DFT results

- hexagonal ReB₂, -1% [11̄00] uniaxial strain: DFT (PBEsol) lowest optical-branch frequency at the BZ center (negative for an imaginary mode) 152.2 cm^-1
- Hf2Ag (space group I4/mmm), +3% biaxial strain in the (001) plane, other dimensions held: DFT (PBEsol) lowest optical-branch frequency at the BZ center (negative for an imaginary mode) 97.92 cm^-1
- rocksalt HfC (space group Fm3̄m), ε_biax = -3% in the (110) plane: DFT (PBE) lowest optical-branch frequency at the BZ center (negative for an imaginary mode) 428.6 cm^-1
- In4AlP5 (space group R3m): GFN1-xTB (tight binding) lowest optical-branch frequency at the BZ center (negative for an imaginary mode) 34.74 cm^-1
- ZnGaScO₄ (space group R3m): DFT (PBE) lowest optical-branch frequency at the BZ center (negative for an imaginary mode) 99.12 cm^-1
- WAu₂S₄ (space group P4̄2m), +3% [110] uniaxial strain: PBE+D3(BJ) lowest optical-branch frequency at the BZ center (negative for an imaginary mode) 35.57 cm^-1
- CuCoAl2 (space group Fm-3m): PET-OMat-S (machine-learned potential) lowest optical-branch frequency at the BZ center (negative for an imaginary mode) 151.0 cm^-1
- Ir2Sb (space group Fm-3m): DFT (PBE) lowest optical-branch frequency at the BZ center (negative for an imaginary mode) 150.8 cm^-1
- monoclinic InSe (space group C2/m), +1.5% uniaxial strain along [010]: PBE+D3(BJ) lowest optical-branch frequency at the BZ center (negative for an imaginary mode) 49.80 cm^-1
- Zn₂SeTe (space group P3m1), uniaxial ε_[0001] = +3%, ε_⊥ = 0: SevenNet-l3i5 (machine-learned potential) lowest optical-branch frequency at the BZ center (negative for an imaginary mode) 49.95 cm^-1
- cubic Ag2O (space group Pn-3m): revPBE+D3(BJ) lowest optical-branch frequency at the BZ center (negative for an imaginary mode) 38.68 cm^-1
- TiSiO4 (space group F-43m): DFT (PBE) (remark: doubtful) lowest optical-branch frequency at the BZ center (negative for an imaginary mode) 23.01 cm^-1
- Al₆AgAuHf₄ (space group C2/m): MACE-MPA-0 (machine-learned potential) lowest optical-branch frequency at the BZ center (negative for an imaginary mode) 63.29 cm^-1
- InBAs₂ (space group P4̄m2), ε_biax = +1.5% in the (001) plane: PET-OMAD-S (machine-learned potential) lowest optical-branch frequency at the BZ center (negative for an imaginary mode) 82.67 cm^-1
- Sn₃Mg₃S₅Se (space group P3m1): PET-OMAD-S (machine-learned potential) lowest optical-branch frequency at the BZ center (negative for an imaginary mode) 42.11 cm^-1
- h-BN (space group P63/mmc), +1% uniaxial strain along [11-20]: GFN1-xTB (tight binding) lowest optical-branch frequency at the BZ center (negative for an imaginary mode) 18.42 cm^-1
- Sn₂GeSi₅ (space group Cmm2): GFN1-xTB (tight binding) lowest optical-branch frequency at the BZ center (negative for an imaginary mode) 50.66 cm^-1
- MoW (space group Cmme), ε_biax = +2% in the (010) plane: r2SCAN meta-GGA lowest optical-branch frequency at the BZ center (negative for an imaginary mode) 94.26 cm^-1
- GeSn2N4 (space group P21/m): MACE-MPA-0 (machine-learned potential) lowest optical-branch frequency at the BZ center (negative for an imaginary mode) 59.69 cm^-1
- MnGe3S2Se2 (space group Imm2): MACE-MPA-0 (machine-learned potential) lowest optical-branch frequency at the BZ center (negative for an imaginary mode) -131.6 cm^-1
- antifluorite Na₂O: DFT (PBEsol) lowest optical-branch frequency at the BZ center (negative for an imaginary mode) 238.3 cm^-1, average high-frequency dielectric constant 3.238, n_avg (long-wavelength limit, mean over directions) 1.799, signed birefringence (n_ε − n_ω) 0.000
- K2ClBr (space group R-3m): PET-OMat-S+D3(BJ) (machine-learned potential) lowest optical-branch frequency at the BZ center (negative for an imaginary mode) 88.43 cm^-1
- Sn3SiO8 (space group R-3): MACE-MPA-0 (machine-learned potential) lowest optical-branch frequency at the BZ center (negative for an imaginary mode) 88.56 cm^-1
- Sn₄PbS₅ (space group I4/mmm): vdW-DF lowest optical-branch frequency at the BZ center (negative for an imaginary mode) -73.52 cm^-1